Calculated properties

According to HSE06, Ag1 K2 O2 Rb1 (I4/mmm) has a calculated direct band gap of 2.856 eV and a mh* (harmonic average over directions) of 2.188 m_e.
At the HSE06 level, Ba2Zn2AsSbF2 (P4mm) (-1.5% uniaxial strain along [100]) shows a calculated direct band gap of 0.545 eV, a strain energy per atom of 1.433 meV/atom and an axial stress under uniaxial loading (tensile positive) of -1.346 GPa.